Calculated properties

[PBE+rVV10L] AuInAsCl (space group #156): density of states within about 0.2 eV of the Fermi level = 0.457 states/eV per atom